DFT results

Sc2RuIn (P4/mmm), at 6 GPa
functional: PBEsol+DMFT
theoretical energy gap: 0.0 eV

rhombohedral Cd2Zn3S4Te (#160)
functional: r2SCAN
remark: doubtful
lattice thermal conductivity in the c direction at 300 K: 0.968 W/(m·K)

orthorhombic MnCo (#51), -0.5% biaxial strain in the (001) plane
functional: PET-OMat-S (machine-learned potential)
remark: without LO-TO splitting
ω_max(Γ): 301 cm-1

cubic LiTiPdGa (#216)
functional: r2SCAN
mass density: 6.772 g cm⁻³
average nearest-neighbour interatomic distance: 2.640 Å
unit-cell edge length a: 6.096 Å
average distance from the Ga site to its 8 nearest neighbors: 2.640 Å